Calculated properties

With GW (G0W0 from PBEsol), we obtain for trigonal Al1 Cu2 In1 O4 in P-3m1 a theoretical direct gap Eg,dir of 2.589 eV.
Calculations on hexagonal C1 Na6 Se1 in P-6m2 with SCAN (remark: doubtful: it includes the strain energy of another functional's geometry) yield a formation enthalpy of 0.05 eV/atom.
With PBEsol, we obtain for Ba2OsGaO6 in Fm-3m (remark: not the ground state) a formation enthalpy of -2.08 eV/atom.
Calculations on trigonal Ge3 Si2 Sn1 in P3m1 (+3% biaxial strain in the (0001) plane) with PBEsol yield a lattice constant a of 4.170 angstrom, a c of 9.839 angstrom, a density ρ of 4.403 g/cm3, a mean nearest-neighbour distance of 2.451 angstrom, a shortest Ge–neighbor distance in the first coordination shell of 2.392 angstrom and a longest Ge–neighbour distance in the first coordination sphere of 2.649 angstrom.
With PBEsol+U, we obtain for tetragonal Cu1 Na1 O1 in I4/mmm (-1.5% biaxial strain in the (100) plane) a CBM effective mass of 0.62 mₑ.
With HSEsol, we obtain for monoclinic aluminum niobate a theoretical band-gap energy of 5.04 eV.
With PBEsol, we obtain for tetragonal Ge3 Pb1 Si2 in I-4m2 (on the lattice of SnSi2Ge3) (remark: doubtful) a density of electronic states g(E) within roughly 0.2 eV on either side of the Fermi level of 0.061 states/eV per atom.
Calculations on a sheet of In4Te2SeS with PBEsol (remark: doubtful) yield an ionization potential of 5.19 eV.
With PBEsol, we obtain for paraelectric cesium dihydrogen phosphate (+2.25% shear strain between [001] and [010]) (remark: doubtful) a directionally averaged hole effective mass (harmonic mean) of 5.554 mₑ.
Calculations on tetragonal Al1 Fe2 Mo1 in I4/mmm (-4.5% biaxial strain in the (001) plane) with PBE yield a net magnetization of 0.00 μB per atom.
Calculations on Mg3SbBi in P3m1 (+1.6% biaxial strain in the (0001) plane, other dimensions held) with MACE-MPA-0 (machine-learned potential) yield a lowest zone-centre optic mode frequency (negative when imaginary) of 52.94 cm⁻¹.
Calculations on monoclinic Hf1 O8 Si2 Sn1 in P2/m (Pm order with 67% unlike pairs) with WC (remark: doubtful: it includes the strain energy of another functional's geometry) yield a total energy with respect to the Pm configuration with 22% unlike-atom pairs of 3.557 meV atom⁻¹.
With PBE, we obtain for cubic cesium bismuthide (Cs3Bi) in Fm-3m (at 2 GPa) a theoretical band-gap energy of 0.67 eV. Experiment gives Cs3Bi (phase not stated) at ambient pressure a band gap of 0.5 eV.
Calculations on monoclinic ordered HfS1.5Se0.5 in Cm (on the lattice of Mo2S3Se) with PBE+D3(BJ) yield a density of electronic states g(E) within roughly 0.2 eV on either side of the Fermi level of 0.355 states/eV per atom.
Calculations on tetragonal ordered Si0.5Ge0.5 in I-4m2 (+3% uniaxial strain along [110], other dimensions held) with r²SCAN yield an elastic strain energy of 8.760 meV atom⁻¹ and a uniaxial stress σ (positive in tension) of 4.271 GPa.
Calculations on rhombohedral In1 O3 P1 in R32 with PBE yield a density ρ of 5.217 g/cm3, a mean nearest-neighbour distance of 2.114 angstrom, a lattice constant a of 5.424 angstrom, a c of 14.53 angstrom and a mean P-site bond distance (CN = 6) of 2.112 angstrom.
Calculations on orthorhombic Ba1 O6 Pb1 Sn2 in Amm2 with r²SCAN yield a longest Pb–neighbour distance in the first coordination sphere of 2.441 angstrom.
With HSE06@PBE, we obtain for rhombohedral Br3 Cl3 K2 Re1 in R3m a theoretical band-gap energy of 2.64 eV.
With HSE06@PBE, we obtain for tetragonal ordered Sn0.5Ge0.5O2 in P-421m (+3% shear strain between [001] and [110]) a theoretical direct gap Eg,dir of 2.781 eV.
Calculations on rhombohedral Bi1 Li6 Sb1 in R-3m (+1% biaxial strain in the (0001) plane) with SCAN yield a directionally averaged hole effective mass (harmonic mean) of 0.224 mₑ and an average in-plane normal stress (+ tensile, − compressive) of 0.915 GPa.
With PBE+U, we obtain for trigonal Ag1 F6 Pd1 V1 in P31c a V/N of 14.1 Å³/atom.
With PBE, we obtain for cubic perovskite SRO a density of electronic states g(E) within roughly 0.2 eV on either side of the Fermi level of 0.507 states/eV per atom, a spin polarization near the Fermi level of 3.17 % and a maximum local spin moment of 0.979 μ_B. When SrRuO3 (perovskite, Pnma) is measured, the ordered moment is 1.4 μB (for Ru, neutron diffraction).
Calculations on monoclinic Ge1 O6 Si2 in C2 (-2.4% uniaxial strain along [100]) with PBE yield a longest Si–neighbour distance in the first coordination sphere of 1.637 angstrom and an avg. transverse strain εT of 0.390 %.
With PBE, we obtain for tetragonal Cu1 Mn1 O4 Pb2 in P4/mmm a formation enthalpy of -1.09 eV/atom.